[r2SCAN shifted to the HSE06 gap] CaCr₂Se₄ (P2/m): refractive index at long wavelengths = 2.87, electronic permittivity = 8.25, refractive index at 589 nm = 3.25, birefringence at long wavelengths = 0.267, birefringence at 589 nm = 0.649, onset of direct absorption at 1 per μm = 1.70 eV
[r2SCAN shifted to the HSE06 gap] La₂MgTiO₆ (R3̄): refractive index at long wavelengths = 2.12, electronic permittivity = 4.48, refractive index at 589 nm = 2.17, birefringence at long wavelengths = 0.055, birefringence at 589 nm = 0.057, Abbe number = 33
[r2SCAN+U shifted to the HSE06 gap] Mg₃₀NiCrO₃₂ (P4/mmm): refractive index at long wavelengths = 1.70, electronic permittivity = 2.89, refractive index at 589 nm = 1.72, birefringence at long wavelengths = 0.001, birefringence at 589 nm = 0.002, onset of direct absorption at 1 per μm = 6.03 eV
[r2SCAN+rVV10 shifted to the HSE06 gap] FrLiSe (P4/nmm): refractive index at long wavelengths = 2.14, electronic permittivity = 4.57, refractive index at 589 nm = 2.25, birefringence at long wavelengths = 0.014, birefringence at 589 nm = 0.023, Abbe number = 12